Simulation summary

θ-alumina, missing O atom, charge -1, spin 1/2, on the O site with 3 Al at a mean 1.79 Å, about Cs symmetry, nucleus: O with 4 Al at 1.79 to 2.07 Å, 2.07 Å from the atom with the most spin, mean of 2 alike by HSE => isotropic part of the ¹⁷O hyperfine tensor -45.2 MHz, axial component of the ¹⁷O hyperfine tensor, (A∥ − A<sub>iso</sub>)/2 -3.40 MHz, oxygen-17 quadrupole coupling constant (QCC) -1.16 MHz, η 0.27, net unpaired spin inside the atomic Voronoi polyhedron 0.032 electrons, atomic s spin population ρ<sub>s</sub> (PAW sphere) 0.004 electrons